Calculated properties

Calculations on gaseous NCO (name: the neutral radical of the isocyanato ligand) with binary-encounter-Bethe (BEB) theory on G0W0 levels//ωB97X-D3(BJ) (remark: not checked against measurements) yield an electron-impact ionization rate coefficient (Maxwellian electrons, kT = 2 eV) of 2.8e-17 m³/s, an electron-impact ionization rate coefficient (Maxwellian electrons, kT = 3 eV) of 3.5e-16 m³/s, an electron-impact ionization rate coefficient (Maxwellian electrons, kT = 5 eV) of 3.3e-15 m³/s and an electron-impact ionization rate coefficient (Maxwellian electrons, kT = 10 eV) of 2.2e-14 m³/s. Calculations on gaseous IrClBr (name: bromochloroiridium) with binary-encounter-Bethe (BEB) theory on G0W0 levels//ωB97X-D3(BJ) (remark: not checked against measurements) yield an electron-impact ionization rate coefficient (Maxwellian electrons, kT = 2 eV) of 3.8e-16 m³/s, an electron-impact ionization rate coefficient (Maxwellian electrons, kT = 3 eV) of 3.2e-15 m³/s, an electron-impact ionization rate coefficient (Maxwellian electrons, kT = 5 eV) of 2.1e-14 m³/s and an electron-impact ionization rate coefficient (Maxwellian electrons, kT = 10 eV) of 1e-13 m³/s. Calculations on gaseous CdF2 (name: cadmium difluoride) with binary-encounter-Bethe (BEB) theory on G0W0 levels//ωB97X-D3(BJ) (remark: not checked against measurements) yield an electron-impact ionization rate coefficient (Maxwellian electrons, kT = 2 eV) of 3.8e-17 m³/s, an electron-impact ionization rate coefficient (Maxwellian electrons, kT = 3 eV) of 5e-16 m³/s, an electron-impact ionization rate coefficient (Maxwellian electrons, kT = 5 eV) of 4.7e-15 m³/s and an electron-impact ionization rate coefficient (Maxwellian electrons, kT = 10 eV) of 3.3e-14 m³/s. Calculations on gaseous Si(nPr)F3 (name: trifluoro(propyl)silane) with binary-encounter-Bethe (BEB) theory on G0W0 levels//ωB97X-D3(BJ) (remark: not checked against measurements) yield an electron-impact ionization rate coefficient (Maxwellian electrons, kT = 2 eV) of 9.2e-17 m³/s, an electron-impact ionization rate coefficient (Maxwellian electrons, kT = 3 eV) of 1.2e-15 m³/s, an electron-impact ionization rate coefficient (Maxwellian electrons, kT = 5 eV) of 1.1e-14 m³/s and an electron-impact ionization rate coefficient (Maxwellian electrons, kT = 10 eV) of 7.3e-14 m³/s. With binary-encounter-Bethe (BEB) theory on Hartree-Fock orbitals with an ωB97M-V threshold, we obtain for gaseous V(NMe2)4 (name: tetrakis(dimethylamido)vanadium) (remark: not checked against measurements) an electron-impact ionization rate coefficient (Maxwellian electrons, kT = 2 eV) of 1.1e-15 m³/s and an electron-impact ionization rate coefficient (Maxwellian electrons, kT = 3 eV) of 7.2e-15 m³/s. Calculations on gaseous TeO2 (name: tellurium dioxide) with binary-encounter-Bethe (BEB) theory on Hartree-Fock orbitals with an ωB97M-V threshold (remark: not checked against measurements) yield an electron-impact ionization rate coefficient (Maxwellian electrons, kT = 2 eV) of 9.1e-17 m³/s and an electron-impact ionization rate coefficient (Maxwellian electrons, kT = 3 eV) of 9.2e-16 m³/s. Calculations on gaseous BFBr (name: bromofluoroboron) with binary-encounter-Bethe (BEB) theory on G0W0 levels//ωB97X-D3(BJ) (remark: not checked against measurements) yield an electron-impact ionization rate coefficient (Maxwellian electrons, kT = 2 eV) of 1.7e-16 m³/s, an electron-impact ionization rate coefficient (Maxwellian electrons, kT = 3 eV) of 1.4e-15 m³/s, an electron-impact ionization rate coefficient (Maxwellian electrons, kT = 5 eV) of 9.3e-15 m³/s and an electron-impact ionization rate coefficient (Maxwellian electrons, kT = 10 eV) of 4.8e-14 m³/s. With binary-encounter-Bethe (BEB) theory on G0W0 levels//ωB97X-D3(BJ), we obtain for gaseous Ir(NH2) (name: amidoiridium) (remark: not checked against measurements) an electron-impact ionization rate coefficient (Maxwellian electrons, kT = 2 eV) of 1e-15 m³/s, an electron-impact ionization rate coefficient (Maxwellian electrons, kT = 3 eV) of 5.7e-15 m³/s, an electron-impact ionization rate coefficient (Maxwellian electrons, kT = 5 eV) of 2.6e-14 m³/s and an electron-impact ionization rate coefficient (Maxwellian electrons, kT = 10 eV) of 1e-13 m³/s. Calculations on gaseous Mg(NHMe)(NEtMe) (name: (ethylmethylamido)(methylamido)magnesium) with binary-encounter-Bethe (BEB) theory on G0W0 levels//ωB97X-D3(BJ) (remark: not checked against measurements) yield an electron-impact ionization rate coefficient (Maxwellian electrons, kT = 2 eV) of 1.1e-15 m³/s, an electron-impact ionization rate coefficient (Maxwellian electrons, kT = 3 eV) of 6.5e-15 m³/s, an electron-impact ionization rate coefficient (Maxwellian electrons, kT = 5 eV) of 3.4e-14 m³/s and an electron-impact ionization rate coefficient (Maxwellian electrons, kT = 10 eV) of 1.6e-13 m³/s. With binary-encounter-Bethe (BEB) theory on Hartree-Fock orbitals with an ωB97M-V threshold, we obtain for gaseous TaI2 (name: tantalum diiodide) (remark: not checked against measurements; a ground state's spin is unsure) an electron-impact ionization rate coefficient (Maxwellian electrons, kT = 2 eV) of 1.1e-15 m³/s, an electron-impact ionization rate coefficient (Maxwellian electrons, kT = 3 eV) of 7.2e-15 m³/s and an electron-impact ionization rate coefficient (Maxwellian electrons, kT = 5 eV) of 3.7e-14 m³/s. With binary-encounter-Bethe (BEB) theory on G0W0 levels//ωB97X-D3(BJ), we obtain for gaseous FeF2(CO)4 (name: tetracarbonyldifluoroiron) (remark: not checked against measurements; a ground state's spin is unsure) an electron-impact ionization rate coefficient (Maxwellian electrons, kT = 2 eV) of 2e-16 m³/s, an electron-impact ionization rate coefficient (Maxwellian electrons, kT = 3 eV) of 1.9e-15 m³/s, an electron-impact ionization rate coefficient (Maxwellian electrons, kT = 5 eV) of 1.5e-14 m³/s and an electron-impact ionization rate coefficient (Maxwellian electrons, kT = 10 eV) of 9.1e-14 m³/s. With binary-encounter-Bethe (BEB) theory on G0W0 levels//ωB97X-D3(BJ), we obtain for gaseous Ge(tBu)Cl3 (name: (tert-butyl)trichlorogermane) (remark: not checked against measurements) an electron-impact ionization rate coefficient (Maxwellian electrons, kT = 2 eV) of 3.9e-16 m³/s, an electron-impact ionization rate coefficient (Maxwellian electrons, kT = 3 eV) of 3.9e-15 m³/s, an electron-impact ionization rate coefficient (Maxwellian electrons, kT = 5 eV) of 3e-14 m³/s and an electron-impact ionization rate coefficient (Maxwellian electrons, kT = 10 eV) of 1.7e-13 m³/s.